RhSi (Pnma, no. 62), Cr<sub>Si</sub>; optB86b-vdW on r²SCAN geometries (remark: not checked against measurements); Cr impurity formation energy, referenced to bulk Cr and bulk Si 2.99 eV
bare Au(111) substrate, ordered monolayer of the carboxylic acid C13H23F3O2 (R-COOH → RCOO* + ½ H2, R = 12,12,12-trifluorododecyl), coverage 3.92 molecules nm⁻², 2 per surface cell; optB88-vdW on rev-vdW-DF2 geometries (remark: not checked against measurements; without the herringbone reconstruction); energy change per molecule on reaction of the gas with the uncoated surface (negative if energy is released) -1.15 eV
amorphous In-Ga-Zn oxide (In:Ga:Zn = 1:1:4), Zn atom (neighbours O at 1.95, 1.97 and 1.97 Å; nearest metal Zn at 2.72 Å; 2.11 Å from the defect) at an O vacancy (charge +1; the missing O was bonded to 4 Zn; nearest metals Zn at 1.8 Å, Zn at 2.1 Å, Zn at 3.1 Å, Zn at 3.2 Å and In at 3.4 Å); LAK on r²SCAN geometries (remark: a learned potential made the glass; it may ionize in a larger cell; this form is never the stable one in HSE06); local s spin magnetization inside the PAW sphere 0.057 electrons; spin-up minus spin-down p occupancy of the atom's PAW sphere 0.052 electrons; d component of the site-projected spin magnetisation (PAW sphere) 0.002 electrons
a-In–Ga–Zn–O with cation ratio In:Ga:Zn = 1:4:1, O atom (bonded to 2 In and 2 Ga; 2.97 Å from the defect) at an O vacancy (charge +2; the missing O was bonded to 1 In, 2 Ga and 1 Zn; nearest metals In at 2.4 Å, Ga at 2.5 Å, Zn at 2.7 Å, Ga at 2.8 Å and Zn at 3.2 Å); DFT-r2SCAN (remark: such values missed their lab check; a learned potential made the glass; includes a lasting rearrangement of the glass); oxygen-17 quadrupolar coupling C_Q 1.35 MHz; asymmetry parameter η of the electric field gradient tensor 0.58